gaseous NbCl4(NEtMe), name: tetrachloro(ethylmethylamido)niobium; binary-encounter-Bethe (BEB) theory on Hartree-Fock orbitals with an ωB97M-V threshold (remark: not checked against measurements); peak total electron-impact ionization cross section: 25.3 Å²; electron energy at the peak of the ionization cross section: 74 eV
amorphous Ga-Zn-O with Ga:Zn = 2:1, O atom (bonded to 3 Ga; 3.15 Å from the defect) at interstitial H (charge -1; as H on metal; nearest metals Ga at 1.5 Å, Zn at 2.2 Å, Ga at 2.7 Å, Ga at 3.2 Å and Zn at 3.7 Å); LAK on r2SCAN geometries (remark: such values missed their lab check; a learned potential made the glass; usually not the lowest form at this charge); quadrupole coupling C_Q of ¹⁷O: 5.57 MHz
SiFI3(ads) → SiFI2(ads) + I(ads) on C54-TiSi2(131) (Si/Ti termination, a < b < c); harmonic transition-state theory on RPBE//rev-vdW-DF2 (remark: an adsorbate has partly split; close to its periodic image, so may depend on the cell's size; it probably has a faster way to split; no saddle, as the path falls straight to the products); log10 of the forward rate constant in s⁻¹ (200 °C): 12.1; log10 of the forward rate constant in s⁻¹ (300 °C): 12.3; log10 of the forward rate constant in s⁻¹ (400 °C): 12.4
transition state of the gas-phase abstraction Ti(N(CH3)2)2Cl2 + H → Ti(CH3NCH2)(N(CH3)2)Cl2 + H2, doublet path; ωB97X-D3(BJ); magnitude of the imaginary frequency: 1398 cm-1; total Hirshfeld charge on the first reactant's atoms: 0.04 e; net spin population on the first reactant's atoms: 0.49
pristine β-Si3N4(0001), C atom (bonded to N and 3 C; C-N 1.48 Å, C-C 1.54 to 1.57 Å) of intact adsorbed W(NtBu)2(NMe2)2, coverage 0.67 per nm²; PBEsol ΔSCF on r2SCAN+rVV10 geometries (remark: its lab check passed, but had no case like this; the surface is metastable, as it has a lower form; partly dissociated, with a bond stretched by over 18%); core-level C 1s binding energy (from the vacuum level of the adsorbate-free surface, calibrated to one measured line): 292.54 eV
GaN(10-10) with one OH on each top Ga and one H on each top N, after adsorption of 4.1 HCl per nm², 0.99 nm² cell; r2SCAN+rVV10 (remark: a rebuilt layer, which a real surface needn't reach); mean Bader charge before the modification (surface N bonded to 1 H of the added atoms): -1.62 e; mean Bader charge after the modification (surface N bonded to 1 H of the added atoms): -1.49 e; mean length of the intact back bonds to Ga before the modification (surface N bonded to 1 H of the added atoms): 1.938 Å; mean length of the intact back bonds to Ga after the modification (surface N bonded to 1 H of the added atoms): 1.938 Å
the transition state of the gas-phase protolysis SnClI + HI → SnI2 + HCl, singlet path; ωB97X-D3(BJ); magnitude of the imaginary frequency: 391 cm-1; total Hirshfeld charge on the first reactant's atoms: -0.06 e
amorphous In-Ga-Zn oxide (In:Ga:Zn = 1:3:6), O atom (bonded to 3 Zn at 1.87 to 1.92 Å), defect-free, quenched sample 7; r2SCAN with semicore states (remark: such values missed their lab check; a learned potential made the glass; the sign means little, as η is near 1); quadrupole coupling C_Q of ¹⁷O: -2.09 MHz
ZrSiO4 (I41/amd), interstitial Mo; G0W0 from r2SCAN + r2SCAN relaxation energies (remark: a lower state may be missing; less sure for a partly filled d or f shell; an unsure finite-size correction; the host's gap may be too narrow; not converged with the cell's size; not checked against measurements); transition level above valence band (+6/+5): 0.78 eV
zinc-blende GaP (F-43m), Mg-Mg pair (MgGa–MgGa), charge -1, spin 1/2, about C2v symmetry, nucleus: Ga with 4 P at 2.35 to 2.37 Å, 5.97 Å from the atom with the most spin, mean of 2 alike; PBEsol on HSE06 geometries (remark: probably depends on the cell's size); net spin on the atom (in its Voronoi cell): 0.009 electrons
solid Ir2(cod)2Cl2, molecular crystal, space group Pbca, 8 formula units per primitive cell; rev-vdW-DF2; mean Ir-Cl bond length: 2.409 Å; mean Ir-C bond length: 2.112 Å; mean bridged Ir-Ir distance: 2.892 Å; shortest intermolecular H-H contact: 2.01 Å; shortest intermolecular Cl-H contact: 2.76 Å; shortest intermolecular Cl-C contact: 3.38 Å
Si3≡C• adatom over a second-layer C near the polar-face nitrided SiO2/4H-SiC interface, 0.5 Å into the amorphous SiO2 from interface 1, the Si face, (0001), of 4H-SiC against nitrided SiO2, total charge 0, reaction: C-H → bare C + H in a nearby bond; RPBE (remark: one path at one site in one model; the same calculation in HSE06 missed its lab check); reaction energy (final less initial state): 4.66 eV
isolated slab with 4 metal-atom layers built from bulk P42/nmc ZrO2 in the (001) orientation, indexed on a 3.6 × 3.6 × 5.2 Å cell, with 2 H2O taken up on each face per 26 Å² cell; r2SCAN+rVV10 (remark: this method missed its lab check; it may have no barrier to the lower form; only metastable); surface energy (mean of both faces, relative to the crystal and free H2O at 0 K): 0.06 J/m2; energy change from the bare film (per H2O taken up, negative if favorable): -1.263 eV
AlN(10-10), with one OH on each top Al and one H on each top N, band of the antisymmetric C-H stretch of CH3 bonded to N (the higher in wavenumber of 2 such; 5 modes per cell) at the reacting site after the step O-H* + Hf(NMe2)4 → O-Hf(NMe2)3* + HNMe2, 0.9 nm² cell; r2SCAN+rVV10 (remark: noisy force constants; the product may have lower forms); harmonic wavenumber (intensity-weighted mean): 3052 cm-1; anharmonic wavenumber (Morse estimate): 2919 cm-1; harmonic wavenumber with D in place of H: 2256 cm-1
Ta4Pd3Te16 (C2/m), r2SCAN structure, axes b < c < a; HSE06 + Boltzmann transport with a constant mean free path (remark: not checked against measurements; without dispersion, so weakly bound layers or chains may lie too far apart); transverse orbital magnetoresistance Δρ/ρ (averaged over three axes, with field times mean free path at 100 T nm): 2.3 %; transverse orbital magnetoresistance Δρ/ρ (averaged over three axes, with field times mean free path at 1000 T nm): 63 %; longitudinal orbital magnetoresistance Δρ/ρ (averaged over three axes, with field times mean free path at 100 T nm): 1.6 %; longitudinal orbital magnetoresistance Δρ/ρ (averaged over three axes, with field times mean free path at 1000 T nm): 42 %
3R-MoS2, Sr at the Mo position (SrMo), in the growth that favours it most, with chemical potentials relative to the elements of -4.94 eV for Sr and -2.97 eV for Mo; r2SCAN+rVV10 with HSE06 band edges (remark: not checked against measurements); formation energy with Fermi level at valence band top (charge -1): 6.65 eV; formation energy with Fermi level at valence band top (charge -2): 7.39 eV; formation energy with Fermi level in mid gap: 5.93 eV
GaAs (F-43m), interstitial H at the As core of the Lomer edge dislocation, Burgers vector 1/2⟨110⟩, line along ⟨110⟩, glide plane (001), core structure: 5/7 ring, one defect per 16.0 Å of line; DFT (r2SCAN) (remark: the crystal between the cell's cores is strongly sheared); distance from H to its nearest atom (at the core, charge -1): 1.59 Å; Löwdin charge of H (at the core, charge -1): -0.13 e; distance of its best site from the core's centre (charge -1): 1.5 Å; excess Voronoi volume of its best site in the clean core (charge -1): 12.9 %
a 5-atom Zn cluster on bare RuO2(110), lowest heaped or upright form; DFT (PBEsol) (remark: the slab's magnetism may be an artefact); shortest Zn-Zn distance within the cluster: 2.40 Å; shortest distance to a surface O atom: 1.88 Å; net Bader charge on the cluster: 2.10 e; net Hirshfeld spin moment on the cluster: 0.0 μB; adhesion energy against the free cluster frozen in this shape (positive if bound): 7.03 eV
hydroxylated anatase TiO2(001) surface (4.7 terminal OH/nm²), O atom (in C6H15O3Ti; bonded to C and Ti; one of 2 alike) of the adsorbed product of the step O-H* + Ti(OEt)4 → O-Ti(OEt)3* + EtOH, coverage 0.78 per nm²; HSE06 ΔSCF on r2SCAN+rVV10 geometries (remark: not checked against measurements; the real surface's full reconstruction is left out; the product may have lower forms); core-level O 1s binding-energy shift (relative to O bonded to C and Ti in gaseous Ti(OEt)4): 0.20 eV
amorphous In-Ga-O with In:Ga = 2:1, O atom (bonded to 4 In at 2.12 to 2.25 Å), defect-free, quenched sample 4; r2SCAN with semicore states (remark: such values missed their lab check; a learned potential made the glass; the sign means little, as η is near 1); quadrupole coupling C_Q of ¹⁷O: -2.53 MHz
the reactant complex of the gas-phase abstraction Hf(N(CH3)2)3Cp + CH3 → Hf(CH3NCH2)(N(CH3)2)2Cp + CH4, doublet; r2SCAN-D4//ωB97X-D3(BJ) (remark: not checked against measurements); enthalpy at 298 K relative to the separated reactants: -7.0 kJ/mol
B1 MgO, interstitial Ar (Ar_i) diffusion, path: the lowest for long-range travel, charge 0; hybrid DFT (HSE06) (remark: a rival form or path lies close; not checked against measurements); migration volume (positive if pressure raises the barrier): 1.2 Å³; slope of the migration barrier with tensile biaxial strain in the (001) plane (minimum over orientations): -403 meV/%; slope of the migration barrier with tensile biaxial strain in the (001) plane (maximum over orientations): 175 meV/%; slope of the migration barrier with tensile strain under uniaxial stress along [110] (minimum over orientations): -234 meV/%; slope of the migration barrier with tensile strain under uniaxial stress along [110] (maximum over orientations): 83 meV/%
CH3CH2CH3* → CH3CH2CH2* + H* step on Al-terminated D0₂₃-ZrAl3(110); harmonic transition-state theory on RPBE//rev-vdW-DF2; log10 of the backward rate constant in s⁻¹ (300 °C, per site at unit coverages): 3.0; log10 of the reaction probability per collision from the gas (300 °C): -16.8
decomposition of adsorbed Hf(NH2)(HF)F to adsorbed Hf(NH2)F and adsorbed HF on Hf/N-terminated HfN(100); harmonic transition-state theory on rev-vdW-DF2 (remark: this method missed its lab check on barriers; freeing the products takes more than this barrier; a reactant or product has no intact minimum); log10 of the forward rate constant in s⁻¹ (200 °C): 10.2; log10 of the forward rate constant in s⁻¹ (300 °C): 10.6; log10 of the forward rate constant in s⁻¹ (400 °C): 11.0